| crystal | space group | method | remark | E_f [eV/atom] |
|---|---|---|---|---|
| LiLa2RuO6 | C2/m | LDA | not the ground state; doubtful: it includes the strain energy of another functional's geometry | -2.8 |
| Cu2SiCl6 | R3 | rVV10 | - | -0.9 |
| InBrCl2 | P1 | r2SCAN+D3(BJ) | - | -1.4 |
| YGaF6 | Fm-3m | PBEsol | - | -3.4 |
| Sr2ScAgF8 | I4/mmm | MS0 | - | -3.5 |
| ScRhZnCd3 | R3m | mBEEF | - | -0.2 |
| YSc3S8 | P1 | r2SCAN | - | -1.8 |
| Zr6Cr3CuIr2 | Cmmm | r2SCAN+rVV10 | - | -0.3 |
| TaTi2 | Cmmm | BLYP | doubtful: it includes the strain energy of another functional's geometry | 0.1 |
| PbZn3Se2Te2 | Cm | PBEsol | - | -0.4 |
| CaSnTe2 | P4/mmm | r2SCAN | - | -1.1 |
| MgHfF6 | Fm-3m | SCAN | - | -4.0 |